First-principles data

Task: estimate the DFT (r2SCAN) result for Ta₃B₂S (space group P6₃/mmc).
Answer: intrinsic resistivity at 300 K 22.9 μΩ-cm

Q: What does hybrid DFT (HSE06) give for AgPd₃ (space group Pm-3m) (-2.25% biaxial strain in the (001) plane) (remark: doubtful)?
A: The average Fermi velocity is 3.954 10⁵ m/s and the elastic strain energy is 6.438 meV per atom.

Q: What does HSE06+D3(BJ) give for ZrSnPtS6 (space group P3m1) (+0.75% shear strain between [1-100] and [0001])?
A: The calculated lowest direct band-gap energy E_dir is 1.846 eV, the elastic strain energy is 0.066 meV per atom and the shear stress τ is 0.138 GPa.

Q: What does DFT (r2SCAN) give for CuNiLuLa (space group Amm2)?
A: The intrinsic resistivity at 300 K is 47.3 μΩ-cm.

Task: estimate the r2SCAN+rVV10 result for SrAg2PbCl6 (space group R-3).
Answer: V/N 28.4 Å³ per atom

Task: estimate the r2SCAN+rVV10 result for SnInCu (space group P4/nmm).
Answer: density of states within about 0.2 eV of the Fermi energy 0.378 states/eV per atom

Task: estimate the DFT (PBEsol) result for Al₃In₂Sc₂N₇ (space group R3m).
Answer: elastic constant C13 94.46 GPa, elastic constant C33 476.2 GPa, elastic constant C44 127.6 GPa, ν_H 0.236, isotropic aggregate V_P 8.410 km s⁻¹ and polycrystalline transverse sound velocity 4.943 km s⁻¹

Q: What does LAK give for HgAs₂ (space group Fmmm)?
A: The V/N is 30.6 Å³ per atom.

Task: estimate the r2SCAN+rVV10 result for Ga2Al2Te3S3 (space group Cm).
Answer: lowest optical-branch frequency at the BZ center (negative for an imaginary mode) 38.64 cm^-1

Task: estimate the DFT (PBEsol) result for Sc4HfTiIn6 (space group I4/mmm).
Answer: bulk modulus B_0 85 GPa

Task: estimate the DFT (PBEsol) result for AlTaPt2 (space group Pmm2).
Answer: density of states within about 0.2 eV of the Fermi energy 0.453 states/eV per atom, average Fermi velocity 4.638 10⁵ m/s, ħω_p (directional average) 4.473 eV and orientation-averaged ρλ product 13.59 10⁻¹⁶ Ω m²

Task: estimate the DFT (PBEsol) result for SnGe₂Si₅ (space group Pmm2) (-3.6% biaxial strain in the (100) plane).
Answer: lowest optical-branch frequency at the BZ center (negative for an imaginary mode) 60.88 cm^-1

Q: What does DFT (PBEsol) give for MgZnS2 (space group Pna21)?
A: The formation energy per atom is -1.12 eV per atom.

Q: What does DFT (r2SCAN) give for Cd₅SSe₃Te (space group R3m) (remark: doubtful)?
A: The κ_ph ∥ c at 300 K is 4.198 W/m·K.

Task: estimate the DFT (PBEsol) result for GaNi₄Ta (space group F-43m) (remark: without LO-TO splitting).
Answer: ω_max(Γ) 435 cm^-1

Q: What does DFT-LDA give for Pt₂MoW (space group P4/mmm) (remark: without LO-TO splitting)?
A: The ω_max(Γ) is 227 cm^-1.

Q: What does DFT (PBEsol) give for Fe₆SbSi (space group P4/mmm)?
A: The calculated VBM–CBM gap is 0.00 eV.

Task: estimate the DFT (PBEsol) result for HgCdMg₂SSe₃ (space group Amm2).
Answer: directionally averaged hole effective mass (harmonic mean) 0.290 mₑ, polycrystalline shear modulus in the Voigt-Reuss-Hill approximation 15.24 GPa, Hill-averaged Young's modulus 41.57 GPa, maximum zone-centre vibrational frequency of the computational cell 324.0 cm^-1, enthalpy of mixing ΔH_mix from the Amm2 end members Cd₃HgSSe₃ and Mg₃HgSSe₃ -2.082 meV per atom and ν_H 0.364

Task: estimate the hybrid DFT (HSE06) result for Y₂O₂Te (space group I4/mmm) (at 5 GPa).
Answer: calculated VBM–CBM gap 1.72 eV

Task: estimate the r2SCAN+SOC result for TaVW2 (space group P2/m).
Answer: V/N 15.7 Å³ per atom

Task: estimate the mBEEF result for Cu₂NiRh (space group Fm-3m).
Answer: net spin moment 0.33 μB/atom

Q: What does LAK give for NiPtSi (space group F-43m)?
A: The formation energy per atom is -0.60 eV per atom.

Q: What does DFT (PBEsol) give for Hg₄SSe₃ (space group P-4m2)?
A: The polycrystalline shear modulus in the Voigt-Reuss-Hill approximation is 14.43 GPa, the Hill-averaged Young's modulus is 39.73 GPa, the elastic constant C11 is 78.94 GPa, the elastic constant C12 is 33.55 GPa, the elastic constant C13 is 48.36 GPa and the elastic constant C33 is 63.40 GPa.

Task: estimate the vdW-DF2 result for HgCa₂I₄ (space group R-3m).
Answer: V/N 45.2 Å³ per atom